First-principles data

Li2YO6I (space group R-3), Te substituting for I, 1 in 4; r2SCAN+D3(BJ); total spin moment ms of the cell 1 Bohr magnetons; largest atomic spin magnetic moment 0.143 Bohr magnetons
AgSn2TeSe3 (space group R-3m), neutral N interstitial, 28-atom cell; r2SCAN; average DOS within approximately ±0.4 eV of the Fermi level 0.263 states/eV per atom
Th2S2SeH2, sheet; r2SCAN; electron affinity 4.37 eV
c-Hf₃N₄, neutral native N interstitial, 28-atom supercell; HSEsol; computed widest band gap in the vicinity of the Fermi level 1.013 eV; computed energy gap between occupied and unoccupied states 0.498 eV; total spin moment ms of the cell 1 Bohr magnetons; largest atomic spin magnetic moment 0.288 Bohr magnetons; vs experiment: undoped Hf3N4 (cubic (c-Hf3N4), I-43d): band gap = 1.8 eV
monoclinic Nb₃WMo₂ (space group Cm); PET-OMat-S (machine-learned potential); lowest ω_opt(Γ) (< 0 if imaginary) 129.0 cm-1
Nb4AlC2P (space group P-6m2), Si substituting for Al, 1 in 4; HSEsol (remark: doubtful: the cell isn't fully relaxed); average DOS within approximately ±0.4 eV of the Fermi level 0.298 states/eV per atom
TiNb5Al2C4 (space group P3m1); r2SCAN; average DOS within approximately ±0.4 eV of the Fermi level 0.303 states/eV per atom
tetragonal BaMnGa₃ (space group P4/mmm), Ge-for-Ga substitution, 1/18 substitution; PBEsol (remark: doubtful); substitution energy -0.35 eV